r²SCAN gives one impact of a neutral 6.8 eV Xe atom on clean (111) surface of platinum (incident angle 45° (0° = normal), undeflected path 0.88 Å from one Pt and 1.29 Å from a second, both in the topmost layer, sample at 0 K, frame with the highest force on the projectile) (remark: not checked against measurements; one trajectory, not a mean) a potential energy relative to the slab at rest and the projectile at infinity of 3.36 eV.
PBEsol on r2SCAN geometries predicts that one impact of a neutral 5 eV H atom on Si(100)-(2×1) with Br-saturated dimers (1 Br on each dimer Si) (incident along the normal, aimed at a point 0.1 Å from the highest Si atom, on a line that passes 0.77 Å from Br 2.1 Å above the top and 0.10 Å from Si at the top, slab at 0 K, at the moment of the greatest force on the projectile) (remark: not checked against measurements; one trajectory, not a mean) has a potential energy relative to the slab at rest and the projectile at infinity of 3.69 eV.